DFT results

We ran r²SCAN+rVV10//rev-vdW-DF2 on the reaction Cu(hfac)(cod)* → Cu(cyclo[CH2CH2CHCHCH2CHCHCH])(hfac)* + H* on Al/Cu-terminated θ-CuAl2(101) (cod: 1,5-cyclooctadiene, hfac: hexafluoroacetylacetonate) (remark: this method puts whole depositions too far uphill; a bond is so stretched that an adsorbate may be little more than its pieces) and found that its reaction energy (each species adsorbed separately) is -0.02 eV.
When the Ge dangling bond backed by Ge_2O, with added SH, in the interface region of HfO₂ on a Ge(001) substrate (d = 0.3 Å into Ge, interface 2: lower Ge(001)/HfO₂) is calculated with HSE06 hybrid DFT (remark: one site in one model), the net spin moment (charge state +1) is 1 μB and the largest Hirshfeld spin of one atom, on O (charge state +1) is 0.47 μB.